{"compound": "gas-phase dissociative ionization e⁻ + YCl2(NHMe) → YCl2 + NHMe⁺ (rearranged) + 2 e⁻", "method": "PBE0-D3(BJ)//ωB97X-D3(BJ)", "remark": "not checked against measurements", "thermochemical threshold energy at 0 K [eV]": 9.98}
{"compound": "a-In-Ga-O (cation ratio In:Ga = 3:1)", "system": "In atom (neighbours O at 2.19, 2.21, 2.21, 2.22 and 2.23 Å; H at 1.78 Å; nearest metal In at 3.11 Å; 1.78 Å from the defect) at an O vacancy holding one H (charge -1; as H on metal; the missing O was bonded to 3 In and 1 Ga; nearest metals Ga at 1.3 Å, In at 1.7 Å, In at 2.6 Å, In at 2.6 Å and In at 3.7 Å)", "method": "LAK on r²SCAN geometries", "remark": "such values missed their lab check, which had only other elements; a learned potential made the glass; metals trap two of the electrons, and in HSE06 such forms are almost never as stable as charge +1", "quadrupole coupling C_Q of ¹¹⁵In [MHz]": -265, "field-gradient asymmetry η": 0.34}
{"compound": "the gas-phase dissociative ionization e⁻ + CH3CO → CO⁺ + CH3 + 2 e⁻", "system": "parent molecule: acetyl radical", "method": "CCSD(T)//ωB97X-D3(BJ)", "remark": "not checked against measurements", "thermochemical threshold energy at 0 K [eV]": 14.36}
{"compound": "a-In-Zn-O (cation ratio In:Zn = 1:3)", "system": "Zn atom (bonded to 4 O and 1 H; to 4 O without the defect; 1.90 Å from the defect) at interstitial H (charge -1; as H on metal; nearest metals Zn at 1.8 Å, Zn at 1.9 Å, In at 2.1 Å, Zn at 2.9 Å and Zn at 3.0 Å)", "method": "LAK on r²SCAN geometries", "remark": "such values missed their lab check; a learned potential made the glass; usually not the lowest form at this charge; the sign means little, as η is near 1", "quadrupole coupling C_Q of ⁶⁷Zn [MHz]": 10.8}
{"compound": "amorphous Al2O3 film surface with an areal OH density of 7.2/nm²", "system": "reaction O-H* + MoO2Cl2 → O-MoO2Cl* + HCl at a full inhibitor layer of 1,2-ethanedithiol (bound by ethanedithiol + OH* → C2H5S2* + H2O; 2.7 per nm²), less one molecule per cell,, in-plane cell area 1.11 nm², pressure of the gas 10 Pa", "method": "transition-state theory on ωB97M-V//r²SCAN+rVV10", "remark": "not checked against measurements; one patch of a glass that a learned potential made; the slab has a lower form; with estimated vibrations", "log10 of the net rate per site in s⁻¹, ignoring competing reactions (250 °C)": 0.9, "log10 of the net rate per site in s⁻¹, ignoring competing reactions (400 °C)": 0.3, "log10 of the net rate per site in s⁻¹, ignoring competing reactions (550 °C)": 0.0}
{"compound": "amorphous SiO2 film surface with an areal OH density of 4.1/nm²", "system": "reaction O-[C5H15N2Si]* + Hf(NMe2)4 → O-Hf(NMe2)3* + [C5H15N2Si]NMe2 (Hf(NMe2)4 = tetrakis(dimethylamido)hafnium) at a full inhibitor layer of tris(dimethylamino)(methyl)silane (bound by SiMe(NMe2)3 + H* → SiC5H15N2* + C2H7N; 1.4 per nm²), lateral cell area: 1.45 nm²", "method": "HSE06-D3(BJ)//r²SCAN+rVV10", "remark": "not checked against measurements; one patch of a glass that a learned potential made; the separated products may be too high; the slab has a lower form", "reaction energy (from the separated reactants to the separated products) [eV]": -0.24}
{"compound": "neutral Al atom interacting with a neutral Re atom in vacuum", "system": "lowest-lying state found, unrestricted orbitals", "method": "scalar-relativistic r²SCAN", "net number of unpaired spins (0.25 Å apart)": 0.00, "net number of unpaired spins (0.3 Å apart)": 0.00, "net number of unpaired spins (0.35 Å apart)": 0.00, "net number of unpaired spins (0.4 Å apart)": 0.00, "net number of unpaired spins (0.45 Å apart)": 0.00, "net number of unpaired spins (0.5 Å apart)": 0.00}
{"compound": "HF-induced splitting of Al(OH)F(H2O)-OAl(OH)2(H2O) (Al2O3 model cluster) at its Al–O bond with H3O⁺ as co-reactant under aqueous conditions", "system": "microsolvated by 3 additional H2O, c(preassociated etchant) = 1 mol/L, entering ligand first adds to the metal center", "method": "ωB97M-V/C-PCM//B3LYP-D4", "remark": "this method missed its lab check; the change with temperature is unreliable; the metal has fewer neighbors than in many solids, so may react far more easily than its film; the metal may hold too few waters; ωB97M-V's barriers on metals are below measured ones; forms with a further bridge, which can be much lower, were left out", "log10 of the Eyring rate per bond in s⁻¹ (80 °C, 1 mol/L of preassociated etchant)": 3.7}
{"compound": "C", "space_group": "Fd-3m", "system": "B on C's site next to interstitial H, in its lowest form at each charge", "method": "DD-r²SCAN", "remark": "the pair may not be bound", "relaxation volume (charge -2, Fermi level at the valence band top) [Å³]": 7.4, "relaxation volume (charge -2, Fermi level at the conduction band bottom) [Å³]": 5.6, "slope of the formation energy with tensile biaxial strain in the (001) plane (charge -2, Fermi level at the valence band top, minimum over orientations) [meV/%]": -401, "slope of the formation energy with tensile biaxial strain in the (001) plane (charge -2, Fermi level at the valence band top, maximum over orientations) [meV/%]": -355, "slope of the formation energy with tensile strain under uniaxial stress along [110] (charge -2, Fermi level at the valence band top, minimum over orientations) [meV/%]": -336, "slope of the formation energy with tensile strain under uniaxial stress along [110] (charge -2, Fermi level at the valence band top, maximum over orientations) [meV/%]": -57}
{"compound": "gaseous Te2", "system": "name: ditellurium", "method": "ωB97M-V//ωB97X-D3(BJ)", "remark": "the singlet is spin-contaminated, so the true gap is probably about twice this", "electronic energy of the singlet relative to the triplet [eV]": 0.19}
{"compound": "reaction Ru(tmm)(CO)3* + O* → Ru(CH2C(CH)CH2)(CO)3* + OH* on Ru(0001)", "system": "tmm: trimethylenemethane", "method": "optB88-vdW//rev-vdW-DF2", "remark": "this method puts whole depositions too far uphill; a ligand is bound by another atom than usual", "reaction energy (each species adsorbed separately) [eV]": -0.06}
{"compound": "substitutional S at a lattice site 0.7 Å below the stepped Mo(321) surface", "method": "rev-vdW-DF2", "height of S above the clean surface's top atoms [Å]": -0.54, "displacement of S from the lattice site [Å]": 0.78, "distance from S to the nearest Mo [Å]": 2.44, "Bader charge of S [e]": -0.91, "largest displacement of a host atom [Å]": 0.14}